With r2SCAN meta-GGA, we obtain for an As dopant on a N site (site 2 of 4) in Ga₇N₄P₃ in Cm (on 1 of 12 sublattice sites) an a of 6.081 Å, a lattice constant b of 3.512 Å, a c-axis lattice parameter of 20.28 Å, an avg. dopant–NN distance (4 neighbors) of 2.384 Å and a relative variation of the volume per atom of 3.321 %. Calculations on a W dopant on a Ca site in SrCaGaSi in Amm2 (on 1 of 7 sublattice sites) with r2SCAN meta-GGA yield an a of 4.112 Å, a lattice constant b of 4.436 Å, a c-axis lattice parameter of 11.65 Å, an avg. dopant–NN distance (7 neighbors) of 2.825 Å and a relative variation of the volume per atom of -2.715 %. Calculations on an As dopant on a P site (6-fold site) in LaCo₅P₃ in Cmcm (on 1 of 12 sublattice sites) with r2SCAN meta-GGA yield an a of 3.618 Å, a lattice constant b of 11.40 Å, a c-axis lattice parameter of 11.38 Å, an avg. dopant–NN distance (6 neighbors) of 2.351 Å and a relative variation of the volume per atom of 0.902 %. Calculations on HfCu₂Si₂ in I4/mmm with r2SCAN meta-GGA yield an a of 3.713 Å, a c-axis lattice parameter of 10.17 Å, a theoretical density of 8.567 g/cm^3, an average nearest-neighbor distance of 2.409 Å and a shortest interatomic distance d_min of 2.260 Å. Calculations on a Br dopant on an O site (site 1 of 4) in LiYbW₂O₈ in P2/c (on 1 of 32 sublattice sites) with DFT (PBEsol) yield an a of 4.970 Å, a lattice constant b of 6.048 Å, a c-axis lattice parameter of 10.92 Å, an avg. dopant–NN distance (4 neighbors) of 2.646 Å and a relative variation of the volume per atom of 4.437 %. Calculations on ScTl₂SbTe₄ in P2/m with r2SCAN meta-GGA yield an a of 7.601 Å, a lattice constant b of 4.358 Å and a c-axis lattice parameter of 8.397 Å. Calculations on a Ga dopant on a Sn site in SrCaPd₄Sn₂ in P-6m2 (on 1 of 8 sublattice sites) with r2SCAN meta-GGA yield an a of 4.566 Å, a c-axis lattice parameter of 9.796 Å, an avg. dopant–NN distance (6 neighbors) of 2.635 Å and a relative variation of the volume per atom of -1.145 %. With r2SCAN meta-GGA, we obtain for Al substituting for Co in LaCoC2 in P41 (12.5% Al) an a of 3.873 Å, a c-axis lattice parameter of 14.57 Å, an avg. dopant–NN distance (4 neighbors) of 2.065 Å and a relative variation of the volume per atom of 1.219 %.